Calculated properties

Formula  Space group  System  Functional  Theoretical energy band gap [eV]  experiment
Au2Ca4PbPt  P4/mmm  -  r2SCAN  0.00  -
GaKO2  I-42d  -  HSE06  4.82  -
CuO  P42/mmc  -  HSE06  2.71  -
Br3PbRb  Pnma  -  HSE06  3.65  -
2H-I2Pb  -  -  HSE06  2.93  band gap 2.4 eV
GeLi2O4Pb  I-42m  -  HSE06  3.95  -
BaCaTiO4  I-4  -  r2SCAN  4.91  -
ordered Rb0.5Na0.5FeO2  Pc  -  r2SCAN  2.60  -
Ag3Rb3Sb2  R-3m  -  HSE06  1.80  -
W3Te2Br2  R3  -  r2SCAN+D4  1.45  -
ClLi7N2  R-3m  -  r2SCANh  2.55  -
CsI4PdRb  I-4m2  -  HSE06  1.87  -
Br10Hg3Pb4  I422  -  HSE06  2.13  -
Ga3Li8  R-3m  -  PBE  0.00  -
Cu2I3Rb  Cmcm  -  HSE06  3.55  -
ordered La2Cd0.5Zn0.5O3S  I-4m2  -  HSE06  2.50  -
Cl2Cs2O4Os  P-4m2  -  HSE06  2.40  -
Al4BaCu4  I4/m  no spin  r2SCAN  0.00  -
K2MgO4Sn  I-4  -  HSE06  4.42  -
AuKTe2  Pmmm  -  HSE06  0.00  -
elpasolite (AlF6K2Na)  -  start: r²SCAN  GW (G₀W₀@r2SCAN)  12.35  -
chalcopyrite AlCuSe2  I-42d  -  DD-r2SCANH with spin-orbit coupling  2.60  band gap 2.7 eV (chalcopyrite, 298 K)
Ge2MgO6Pb  C2/c  -  HSE06  4.54  -
NbOsSb  F-43m  -  HSE06  0.92  -
MgMn2Bi2  P42/nnm  -  r2SCAN+rVV10  0.00  -
HMn2O6Sc  Cm  -  r2SCAN  2.16  -
CaThSi2Se6  R3  -  HSE06  2.30  -
NiPS3  C2/m  -  r2SCAN  1.59  optical gap 1.6 eV (monoclinic)
betaII-Li2O4SiZn  -  -  HSE06  5.88  -
BFO4S  Cc  start: r²SCAN  GW (G₀W₀@r2SCAN)  11.02  -
GdMgCu2  Fm-3m  -  PBE  0.00  -
CsKCoO3  P21/m  -  r2SCAN+U  1.81  -